Calculated properties

antifluorite K$_2$O(110) surface (No. 225), 9.0-Å-thick slab
functional: DFT-PBEsol
γ$_{surf}$: 0.3 J/m^2

TiSi, (010) film, about 7 Å thick
functional: DFT-r2SCAN
DOS near E$_F$ (about ±0.2 eV): 0.600 states/eV per atom